First-principles data

YNiNbO5 (Pc)
functional: r²SCAN+U
density: 5.58 g/cm³

calcium lanthanum nitride (Ca$_3$La$_2$N$_4$) (C2/c)
functional: r2SCAN meta-GGA
density: 4.41 g/cm³
energy above competing phases: 65 meV/atom
cohesive energy: 4.84 eV/atom

copper vanadium oxide (Cu$_3$VO$_3$) (P$\bar{3}$)
functional: r²SCAN+U
magnetic moment: 0.00 μB/atom

ordered FeAs$_{0.5}$P$_{0.5}$ (P2$_1$/m)
functional: DFT (PBEsol)
largest atomic moment: 0.77 μB
magnetisation: 0.00 T
size of the spin polarisation at Fermi level: 0.00 %

titanium manganese iron nitride (Ti$_3$MnFe$_2$N) (Fd$\bar{3}$m)
functional: DFT (PBEsol)
largest atomic moment: 0.78 μB
magnetisation: 0.25 T
size of the spin polarisation at Fermi level: 19 %
lead of parallel spins over the best other order: 12 meV per magnetic atom

La2MnN4 (Pnma)
functional: r2SCAN meta-GGA
density: 6.43 g/cm³
energy above competing phases: -32 meV/atom
cohesive energy: 5.48 eV/atom
states at Fermi level: 0.28 per eV per atom

CaNiScO4 (Pc)
functional: r²SCAN+U
calculated least direct gap: 0.48 eV

yttrium copper oxide (YCu$_3$O$_3$) (Pccn)
functional: r2SCAN meta-GGA
density: 5.74 g/cm³
energy above competing phases: 43 meV/atom
cohesive energy: 5.14 eV/atom

NbVSe2 (P63/mmc)
functional: r²SCAN+rVV10
volume: 17.6 Å³/atom

Co$_5$Ga$_8$ intermetallic (P4/mmm)
functional: r2SCAN meta-GGA
remark: the magnetic order is undecided
magnetic moment: 0.06 μB/atom

FeNi2Ge2As (Pnma), (301) surface
functional: r2SCAN meta-GGA
surface energy: 1.28 J/m2

Co$_2$NiCu$_5$ intermetallic (R$\bar{3}$m)
functional: r2SCAN meta-GGA
remark: the magnetic order is undecided
largest atomic moment: 1.97 μB
lead of parallel spins over the best other order: 0.0 meV per magnetic atom

CaPbSnGeTe4 (Pmmm)
functional: r²SCAN+rVV10
bulk modulus: 46 GPa

tantalum cobalt boride (Ta$_3$CoB$_4$) (Amm2)
functional: r2SCAN meta-GGA
formation energy: -0.68 eV/atom

K2Ag4Te2Se (C2/m)
functional: HSE06 hybrid DFT
calculated band gap: 0.56 eV

ZrFeSi (Pnma)
functional: r2SCAN meta-GGA
largest atomic moment: 2.35 μB
magnetisation: 0.51 T
size of the spin polarisation at Fermi level: 44 %
lead of parallel spins over the best other order: 26 meV per magnetic atom